r2SCAN+rVV10//rev-vdW-DF2 predicts that COH on O-precovered Ru(0001) (9.8 O/nm²) (in-plane cell area 1.02 nm²) (remark: the same calculation in rev-vdW-DF2 missed its lab check on clean surfaces) has a formation energy (against CH4(g), H2O(g) and H2(g)) of 1.39 eV and a change in adsorption energy from the clean surface (positive if weaker) of 0.44 eV.

r2SCAN gives SiO2 in P3121 (α-quartz structure, in biaxial tension in (11-20), equal strains in the plane, free along its normal) a distance between the Si-O neighbours that the load stretches most (at 0% biaxial strain) of 1.613 Å, a distance between the Si-O neighbours that the load stretches most (at 0.8% biaxial strain) of 1.613 Å, a distance between the Si-O neighbours that the load stretches most (at 2% biaxial strain) of 1.615 Å, a distance between the Si-O neighbours that the load stretches most (at 4% biaxial strain) of 1.618 Å, a distance between the Si-O neighbours that the load stretches most (at 4.5% biaxial strain) of 1.619 Å and a distance between the Si-O neighbours that the load stretches most (at 5% biaxial strain) of 1.620 Å.

HSE06 gives Li on Hf's site in monoclinic HfO2 in P21/c (net spin 1 μB at charge -2 and 0 μB at charge -3) (remark: one charge is never the lowest (negative U); such values missed their lab check) an effective phonon energy (charge -2, along the -2/-3 configuration coordinate) of 31 meV, a relaxation energy (charge -3, from the geometry of charge -2) of 1.50 eV, a Huang Rhys factor (charge -3, from the geometry of charge -2) of 38, an effective phonon energy (charge -3, along the -2/-3 configuration coordinate) of 35 meV and an emission width at 0 K (electron capture at charge -2) of 0.58 eV.

r2SCAN gives an O atom (bonded to 1 In and 2 Zn; 2.84 Å from the defect) at an O vacancy holding one H (charge -1; as H on metal; the missing O was bonded to 1 Ga and 2 Zn; nearest metals Ga at 1.8 Å, Zn at 2.3 Å, Zn at 2.7 Å, In at 3.1 Å and Ga at 3.8 Å) in InGaZnO4 (amorphous, low density, 4.75 g/cm³) (remark: not checked against measurements; a learned potential made the glass; metals trap two of the electrons, and in HSE06 such forms are almost never as stable as charge +1; without the cell's charged background, about 0.2 eV higher per unit of positive charge; with the core hole its sign may differ) an initial-state O 1s binding-energy shift (relative to its element's mean in the defect-free film) of -0.14 eV and an initial-state O 1s binding-energy shift (relative to the same atom without the defect) of 0.40 eV.

ωB97X-D3(BJ) gives gaseous Zr(OEt)2⁺ (doublet, cation of: diethoxozirconium) a Hirshfeld charge on the Zr atom of 1.04 e, a Hirshfeld charge on each ethoxo ligand of -0.02 e, a Hirshfeld spin population on the Zr atom of 0.98 and a Hirshfeld spin population on each ethoxo ligand of 0.01.

harmonic transition-state theory on r2SCAN+rVV10//rev-vdW-DF2 predicts that the reaction MoH2Cp2* → MoH2(cyclo[CCHCHCHCH])(Cp)* + H* on Mo(110) precovered with 11.4 H per nm² (in-plane cell area 1.75 nm²) (remark: the same calculation in rev-vdW-DF2 missed its lab check on clean surfaces' barriers; the barrier may be far too high, as the path may not begin at the reactant's lowest pose; may be too fast, as any rise to the separated fragments isn't counted) has a log10 of the reaction probability per collision from the gas (300 °C, if the layer doesn't block it) of 0.0.

r2SCAN with HSE06 band edges + a polaron self-interaction correction predicts that the Cu_i defect in ferroelectric LN (remark: a lower state may be missing; less sure for a partly filled d or f shell; the host's gap is unsure; the guest may have taken a host atom's site) has a transition level above valence band (+1/0) of 4.46 eV and a transition level below conduction band (+1/0) of 0.58 eV.

HSE06-D3//r2SCAN+rVV10 predicts that SiMeCl3 adsorbed on fluorinated α-Al2O3(0001), with 15.3 bridging F per nm² (associative (non-dissociative) adsorption at 0.73 nm⁻²) (remark: not checked against measurements) has an adsorption energy (negative if bound) of -0.45 eV.